{"compound": "L10 NiCu", "space_group": "P4/mmm", "method": "PBEsol", "bulk modulus K [GPa]": 201}